- a shorted capacitor of wurtzite AlN (0001) between O-ended RuO2(101) electrodes, 8 cation planes thick, rutile RuO2 strained to fit the film, single domain: RPBE on r2SCAN+rVV10 geometries (remark: the same calculation in r2SCAN+rVV10 missed its lab check; an electrode reconstructed; an interface reacted; includes any change in the interface's bonding) change in the electron barrier on polarization switching (pointing away from the electrode minus toward it) 1.25 eV
- Pca2_1 Hf$_{0.5}$Zr$_{0.5}$O$_{2}$(111) ferroelectric capacitor with Rh(111) electrodes under short-circuit boundary conditions, single-domain ordered-alloy film of 6 cation layers, abrupt interfaces, fcc-Rh coherently strained to the film, cubic fluorite as the polarization reference: PBEsol with a finer k-mesh on r2SCAN+rVV10 geometries (remark: the same calculation in r2SCAN+rVV10 missed its lab check; includes any change in the interface's bonding) change in the electron barrier on polarization switching (pointing away from the electrode minus toward it) -0.09 eV
- (001)-oriented polar orthorhombic HfO$_{2}$ (space group Pca2_1) between short-circuited (110)-oriented molybdenum electrodes, monodomain film of 6 cation layers, body-centered cubic molybdenum strained to match it, abrupt interfaces, cubic fluorite as the nonpolar reference: LDA on r2SCAN+rVV10 geometries (remark: the same calculation in r2SCAN+rVV10 missed its lab check; the film is so thin that its interfaces distort its middle; includes any change in the interface's bonding) change in the electron barrier on polarization switching (pointing away from the electrode minus toward it) -0.19 eV
- (001)-oriented polar orthorhombic Hf$_{0.5}$Zr$_{0.5}$O$_{2}$ (space group Pca2_1) between short-circuited (110)-oriented tungsten electrodes, 8 cation planes thick, ordered alloy, bcc W strained to fit the film, abrupt single-domain model, polarization counted from cubic fluorite, with 1/2 H added for each outermost cation at its top interface, at the top electrode: TASK on r2SCAN+rVV10 geometries (remark: the same calculation in r2SCAN+rVV10 missed its lab check; includes any change in the interface's bonding) change in the electron barrier on polarization switching (pointing away from the electrode minus toward it) 0.07 eV